DFT results

compound	symmetry	case	functional	remark	surface energy per unit area [J/m2]	measured
keatite (SiO<sub>2</sub>)	-	(101) facet	r2SCAN	-	1.70	SiO2 (phase not stated): mean surface energy = 0.287 J/m² (surface free energy in vacuo)
Zr2O	P312	(2-1-12) surface	r2SCAN	-	1.83	-
Lu2Ag2Sn	P4/mbm	(110) surface	r2SCAN	-	1.12	-
Ti<sub>6</sub>Ge<sub>5</sub> (titanium germanide)	Ibam	(001) facet	r2SCAN	-	1.69	-
Ti<sub>3</sub>Ru intermetallic	Immm	(012) facet	LDA	-	2.55	-
MgGa<sub>2</sub>Te<sub>4</sub> (magnesium gallium telluride)	I-4	(100) facet	r²SCAN+rVV10	-	0.54	-
HfZr<sub>3</sub> intermetallic	P6<sub>3</sub>/mmc	(10-12) facet	r2SCAN	-	1.93	-
MnRu<sub>3</sub> intermetallic	P6<sub>3</sub>/mmc	(20-21) facet	r2SCAN	-	2.67	-
Sc3AlB	Pm-3m	(100) surface	r2SCAN	-	1.20	-
Y<sub>4</sub>In<sub>2</sub>O (yttrium indium oxide)	P2<sub>1</sub>/m	(010) facet	r2SCAN	-	1.08	-
Ti2Ga2Al	P4/m	(121) surface	r²SCAN+rVV10	-	1.81	-
Pt<sub>5</sub>PbSi (platinum lead silicide)	P4/mmm	(111) facet	r2SCAN	perhaps lowered by a distortion	1.42	-